## cubic BN (F-43m) with Ge on 6.25% of the B sites (5.3×10²¹ cm⁻³), periodic array of neutral dopants, at the undoped r2SCAN lattice, no spin-orbit coupling
LAK on r²SCAN geometries results
remark: the same calculation in HSE06 missed its lab check
theoretical change in Eg on adding as many electrons to the undoped host in jellium: -0.099 eV
optical effective mass of the undoped host with the same number of electrons added in a jellium background: 0.482 mₑ
Drude plasma frequency of the pristine host with the same electron concentration and a uniform compensating background: 3.90 eV

## Si-substituted GaAlAs2 (P-4m2, 6.25% of the As sublattice, dopant concentration 1.4×10²¹ cm⁻³), ordered alloy, periodic dopants in charge state q = 0, undoped lattice parameters from r2SCAN, w/o SOC
TASK on r²SCAN geometries results
remark: the same calculation in HSE06 missed its lab check
theoretical shift in band-gap energy when the undoped host is given as many holes, balanced by a uniform negative background charge: 0.029 eV
optical mass m_opt with the acceptors replaced by host atoms and jellium at the same hole count: 0.507 mₑ
unscreened plasmon energy of the undoped host at matched hole density in a homogeneous neutralizing background: 1.93 eV

## GaP (F-43m) with Si replacing 3.12% of the Ga atoms (7.7×10²⁰ cm⁻³), neutral dopants in a periodic supercell, undoped r2SCAN lattice parameters, without SOC
LAK on r²SCAN geometries results
remark: the same calculation in HSE06 missed its lab check
theoretical change in Eg on adding as many electrons to the undoped host in jellium: 0.000 eV

## 2H-WSe2 (P63/mmc) with Hf on 4.17% of the W sites (6.7×10²⁰ cm⁻³), bulk layered crystal, periodic array of neutral dopants, at the undoped r2SCAN+rVV10 lattice, no spin-orbit coupling
r²SCAN on r²SCAN+rVV10 geometries results
remark: the same calculation in HSE06 missed its lab check
theoretical shift in band-gap energy when the undoped host is given as many holes, balanced by a uniform negative background charge: 0.013 eV

## c-BN:O (F-43m) with O_N on 1.56% of N sites, 1.3×10²¹ cm⁻³, neutral dopants in a periodic supercell, undoped r2SCAN lattice parameters, without SOC
r²SCAN results
remark: the same calculation in HSE06 missed its lab check
theoretical change in Eg on adding as many electrons to the undoped host in jellium: -0.011 eV
optical effective mass of the undoped host with the same number of electrons added in a jellium background: 0.417 mₑ
Drude plasma frequency of the pristine host with the same electron concentration and a uniform compensating background: 2.10 eV

## Ge-doped InGaZnO4 (R3m, 4% of Ga sites, 4.9×10²⁰ cm⁻³), crystalline, Ga and Zn in distinct layers, ordered neutral dopants, lattice constants fixed at pristine r2SCAN values, SOC neglected
r²SCAN results
remark: the same calculation in HSE06 missed its lab check
theoretical change in Eg on adding as many electrons to the undoped host in jellium: -0.001 eV
increase in the optical gap ΔEg,opt (undoped host, equal electron density in jellium): 0.795 eV
optical effective mass of the undoped host with the same number of electrons added in a jellium background: 0.354 mₑ
Drude plasma frequency of the pristine host with the same electron concentration and a uniform compensating background: 1.38 eV

## Zn2SnO4 (P4122) with Cl on 6.25% of the O sites (3.1×10²¹ cm⁻³), periodic array of neutral dopants, site beside 3 Zn and 1 Sn, at the undoped r2SCAN lattice, no spin-orbit coupling
LAK on r²SCAN geometries results
remark: the same calculation in HSE06 missed its lab check
theoretical change in Eg on adding as many electrons to the undoped host in jellium: -0.020 eV
increase in the optical gap ΔEg,opt (undoped host, equal electron density in jellium): 1.897 eV
optical effective mass of the undoped host with the same number of electrons added in a jellium background: 0.571 mₑ
Drude plasma frequency of the pristine host with the same electron concentration and a uniform compensating background: 2.73 eV

## In2O3 in the Ia-3 structure with 1.04% substitution of O by Cl (4.8×10²⁰ cm⁻³), neutral dopants in a periodic supercell, undoped r2SCAN lattice parameters, without SOC
r²SCAN results
remark: the same calculation in HSE06 missed its lab check
theoretical change in Eg on adding as many electrons to the undoped host in jellium: -0.009 eV
increase in the optical gap ΔEg,opt (undoped host, equal electron density in jellium): 0.846 eV
optical effective mass of the undoped host with the same number of electrons added in a jellium background: 0.329 mₑ
Drude plasma frequency of the pristine host with the same electron concentration and a uniform compensating background: 1.41 eV

## W-doped InGaZnO4 (R3m, 4% of Zn sites, 4.9×10²⁰ cm⁻³), Ga, Zn in separate layers, ordered array of neutral dopants, undoped-host r2SCAN cell, site point group 3m, SOC off
TASK on r²SCAN geometries results
remark: the same calculation in HSE06 missed its lab check
theoretical change in Eg on adding as many electrons to the undoped host in jellium: -0.027 eV
increase in the optical gap ΔEg,opt (undoped host, equal electron density in jellium): 1.041 eV
optical effective mass of the undoped host with the same number of electrons added in a jellium background: 0.417 mₑ
Drude plasma frequency of the pristine host with the same electron concentration and a uniform compensating background: 1.80 eV

## 2H-WS2 (P63/mmc) with 6.25% of the S atoms replaced by Cl (2.3×10²¹ cm⁻³), bulk layered, fixed cell of the undoped crystal (r2SCAN+rVV10), periodic neutral dopants, 3m site, SOC excluded
HSE06 on r²SCAN+rVV10 geometries results
remark: this method missed its lab check; another form is close in energy, and other methods may prefer it
theoretical change in Eg on adding as many electrons to the undoped host in jellium: -0.037 eV

## α-Ga2O3 (R-3c) doped with Cl on 2.08% of the O sites (1.3×10²¹ cm⁻³), neutral dopants in a periodic supercell, undoped r2SCAN lattice parameters, without SOC
TASK on r²SCAN geometries results
remark: the same calculation in HSE06 missed its lab check
theoretical change in Eg on adding as many electrons to the undoped host in jellium: -0.036 eV
optical effective mass of the undoped host with the same number of electrons added in a jellium background: 0.445 mₑ
Drude plasma frequency of the pristine host with the same electron concentration and a uniform compensating background: 2.00 eV

## GaN (P63mc) with Zr on 2.78% of the Ga sites (1.2×10²¹ cm⁻³), periodic array of neutral dopants, at the undoped r2SCAN lattice, no spin-orbit coupling
TASK on r²SCAN geometries results
remark: the same calculation in HSE06 missed its lab check
theoretical change in Eg on adding as many electrons to the undoped host in jellium: -0.045 eV
increase in the optical gap ΔEg,opt (undoped host, equal electron density in jellium): 1.480 eV
optical effective mass of the undoped host with the same number of electrons added in a jellium background: 0.444 mₑ
Drude plasma frequency of the pristine host with the same electron concentration and a uniform compensating background: 1.95 eV